First-principles data

| Compound | Symmetry | Case | experiment | Theory | Remark | Result |
|---|---|---|---|---|---|---|
| Na₂Dy₂Cu₄Sc₂S₉ | C2/m, monoclinic | - | - | DD-RSH-CAM | 4f levels left out | computed DD-RSH-CAM direct–fundamental gap difference Eg,dir − Eg 0.26 eV |
| NiPd₅ | P4/mmm, tetragonal | (103) facet | - | DFT-r2SCAN | - | E_vac − EF 4.82 eV |
| TcIrAl₃ | I4mm, tetragonal | - | - | revTPSS | - | cell volume per atom 13.8 Å³/atom |
| zirconium | P6₃/mmc, hexagonal | - | Zr (hcp, P63/mmc): bulk modulus 94.9 GPa | DFT-r2SCAN | - | bulk modulus B 90 GPa |
| Y₂Bi₂O | C2/m, monoclinic | - | - | r2SCAN+rVV10 | - | density 7.97 g/cm³; signed distance to the hull of all other phases (positive above) 94 meV/atom; cohesive energy per atom 5.18 eV per atom; DOS at the Fermi level 0.22 per eV per atom |
| Ni₈Ag₅ZnIn₁₆ | P3m1, trigonal | - | - | DFT-r2SCAN | - | total magnetic moment per atom 0.00 μB per atom |
| In27Bi25O | P1 | (001) surface | - | PET-MAD, on structures that it relaxed and DFT didn't | on the InBi11 side of (001), O next to In, H to O | MLIP energy of adjacent coadsorbed H₂O fragments (MLIP-relaxed structures) -0.57 eV |
| MnPd₂ | Pnma, orthorhombic | - | - | DFT-r2SCAN | - | density 9.96 g/cm³; signed distance to the hull of all other phases (positive above) -13 meV/atom; cohesive energy per atom 4.26 eV per atom; DOS at the Fermi level 0.20 per eV per atom |
| InGa3S5 | R32 | (02-21) surface | - | r2SCAN+rVV10 | - | surface energy σ 0.37 J m-2 |
| CsNaLiSb | Pmn2₁, orthorhombic | - | - | r2SCAN+rVV10 | - | ΔHf -0.60 eV per atom |
| ScNbFeAl₃ | R-3m, rhombohedral | (10-17) facet | - | DFT-r2SCAN | - | surface energy σ 1.89 J m-2 |
| LaTaNi2Si2 | P-3m1 | - | - | DFT-r2SCAN | - | total magnetic moment per atom 0.00 μB per atom |